{"formula": "aqueous-phase ligand substitution step [Zr(OH)₂(H₂O)₆]²⁺ + NH₃ ⇄ [Zr(NH₃)(OH)₂(H₂O)₅]²⁺ + H₂O", "xc": "DLPNO-CCSD(T)/CBS//B3LYP-D4 plus ωB97M-V/SMD solvation with no outer waters", "remark": "not checked against measurements, and ωB97M-V/SMD's mean absolute error on binding constants is 8.1 log units", "log10(K_eq) at T = 25 °C": 2.9}
{"formula": "aqueous-phase ligand substitution step [TiO(H₂O)₅]²⁺ + C₄H₆O₆ ⇄ [TiO(C₄H₆O₆)(H₂O)₄]²⁺ + H₂O", "case": "ligand, in any protonation state: L-tartrate", "xc": "ωB97M-V/SMD//B3LYP-D4 with 12 explicit outer waters", "remark": "not checked against measurements, and ωB97M-V/SMD's mean absolute error on binding constants is 1.8 log units", "log10(K_eq) at T = 25 °C": 0.7, "ΔG° of reaction at 25 °C [kJ/mol]": -4.3}
{"formula": "the aqueous equilibrium [CrOF4(OH)]⁻ + HF ⇌ [CrOF5]⁻ + H2O", "xc": "ωB97M-V/SMD//B3LYP-D4 with 12 explicit outer waters", "remark": "not checked against measurements, and ωB97M-V/SMD's mean absolute error on binding constants is 1.8 log units; a relaxation didn't converge; a species often fell apart among outer waters", "log10(K_eq) at T = 25 °C": -6.1, "ΔG° of reaction at 25 °C [kJ/mol]": 34.7}
{"formula": "ligand-exchange equilibrium [WO₃(OH)]⁻ + C₆H₈O₇ ⇌ [WO₂(C₆H₆O₇)(OH)]⁻ + H₂O in water", "case": "ligand, in any protonation state: citrate", "xc": "PBE0-D3(BJ)/SMD//B3LYP-D4 with no outer waters", "remark": "not checked against measurements, and ωB97M-V/SMD's mean absolute error on binding constants is 8.1 log units", "log10(K_eq) at T = 25 °C": 7.9}
{"formula": "the aqueous equilibrium [Ge(OH)4] + C6H6O2 ⇌ [Ge(C6H4O2)(OH)2(H2O)] + H2O", "case": "ligand, in any protonation state: catecholate", "xc": "r²SCAN-D4/SMD//B3LYP-D4 with no outer waters", "remark": "not checked against measurements, and ωB97M-V/SMD's mean absolute error on binding constants is 8.1 log units", "log10(K_eq) at T = 25 °C": -1.4}
{"formula": "formation of [HfF₅(OH)]²⁻ from [HfF₄(OH)₂]²⁻ and HF in aqueous solution with release of H₂O", "xc": "ωB97M-V/SMD//B3LYP-D4 with no outer waters", "remark": "not checked against measurements, and ωB97M-V/SMD's mean absolute error on binding constants is 8.1 log units", "log10(K_eq) at T = 25 °C": 11.6, "ΔG° of reaction at 25 °C [kJ/mol]": -66.1}
{"formula": "the aqueous equilibrium [Sb(OH)3] + C6H8O7 ⇌ [Sb(C6H6O7)(OH)] + 2 H2O", "case": "ligand, in any protonation state: citrate", "xc": "ωB97M-V/SMD//B3LYP-D4 with no outer waters", "remark": "not checked against measurements, and ωB97M-V/SMD's mean absolute error on binding constants is 8.1 log units", "log10(K_eq) at T = 25 °C": 5.0, "ΔG° of reaction at 25 °C [kJ/mol]": -28.3}
{"formula": "the aqueous equilibrium [MoO4]²⁻ + C2H4O3 ⇌ [MoO3(C2H2O3)]²⁻ + H2O", "case": "ligand, in any protonation state: glycolate", "xc": "PBE0-D3(BJ)/SMD//B3LYP-D4 with 12 explicit outer waters", "remark": "not checked against measurements, and ωB97M-V/SMD's mean absolute error on binding constants is 1.8 log units", "log10(K_eq) at T = 25 °C": 1.7}
{"formula": "ligand exchange [WO₂(OH)₂(H₂O)₂] + C₄H₆O₆ → [WO(C₄H₄O₆)(OH)₂(H₂O)] + 2 H₂O in water", "case": "ligand, in any protonation state: L-tartrate", "xc": "ωB97M-V/SMD//B3LYP-D4 with no outer waters", "remark": "not checked against measurements, and ωB97M-V/SMD's mean absolute error on binding constants is 8.1 log units", "log10(K_eq) at T = 25 °C": 4.4, "ΔG° of reaction at 25 °C [kJ/mol]": -25.3}
{"formula": "the aqueous equilibrium [TiO(H2O)5]²⁺ + H3PO4 ⇌ [TiO(H3PO4)(H2O)4]²⁺ + H2O", "case": "ligand, in any protonation state: phosphate", "xc": "ωB97M-V/SMD//B3LYP-D4 with no outer waters", "remark": "not checked against measurements, and ωB97M-V/SMD's mean absolute error on binding constants is 8.1 log units", "log10(K_eq) at T = 25 °C": -0.1, "ΔG° of reaction at 25 °C [kJ/mol]": 0.6}
{"formula": "ligand exchange [Ti(OH)₄(H₂O)₂] + C₃H₇NO₂ → [Ti(C₃H₆NO₂)(OH)₃(H₂O)] + 2 H₂O in water", "case": "ligand, in any protonation state: L-alaninate", "xc": "r²SCAN-D4/SMD//B3LYP-D4 with no outer waters", "remark": "not checked against measurements, and ωB97M-V/SMD's mean absolute error on binding constants is 8.1 log units", "log10(K_eq) at T = 25 °C": 7.4}
{"formula": "ligand-exchange equilibrium [WOF₄(OH)]⁻ + HF ⇌ [WOF₅]⁻ + H₂O in water", "xc": "ωB97M-V/SMD//B3LYP-D4 with 12 explicit outer waters plus a DLPNO-CCSD(T) correction found without them", "remark": "not checked against measurements, and ωB97M-V/SMD's mean absolute error on binding constants is 1.8 log units", "log10(K_eq) at T = 25 °C": 0.1}
{"formula": "[Sn(OH)₆]2- + Cl- + H+ = [SnCl(OH)₅]2- + H₂O (aqueous)", "xc": "ωB97M-V/SMD//B3LYP-D4 with 12 explicit outer waters plus a DLPNO-CCSD(T) correction found without them", "remark": "not checked against measurements, and ωB97M-V/SMD's mean absolute error on binding constants is 1.8 log units", "log10(K_eq) at T = 25 °C": 7.1}
{"formula": "aqueous-phase ligand substitution step [Hf(OH)₂(H₂O)₆]²⁺ + NH₃ ⇄ [Hf(NH₃)(OH)₂(H₂O)₅]²⁺ + H₂O", "xc": "ωB97M-V/SMD//B3LYP-D4 with no outer waters", "remark": "not checked against measurements, and ωB97M-V/SMD's mean absolute error on binding constants is 8.1 log units", "log10(K_eq) at T = 25 °C": 2.8, "ΔG° of reaction at 25 °C [kJ/mol]": -16.1}
{"formula": "complex formation in aqueous solution according to [VO₂(H₂O)₄]⁺ + C₆H₈O₇ ⇄ [VO(C₆H₇O₇)(OH)(H₂O)]⁺ + 3 H₂O", "case": "ligand, in any protonation state: citrate", "xc": "r²SCAN-D4/SMD//B3LYP-D4 with no outer waters", "remark": "not checked against measurements, and ωB97M-V/SMD's mean absolute error on binding constants is 8.1 log units", "log10(K_eq) at T = 25 °C": 5.5}
{"formula": "ligand-exchange equilibrium [CrO₃(OH)]⁻ + H₂O₂ ⇌ [CrO₂(O₂)(OH)]⁻ + H₂O in water", "case": "ligand, in any protonation state: peroxide", "xc": "PBE0-D3(BJ)/SMD//B3LYP-D4 with 12 explicit outer waters", "remark": "not checked against measurements, and ωB97M-V/SMD's mean absolute error on binding constants is 1.8 log units", "log10(K_eq) at T = 25 °C": 1.4}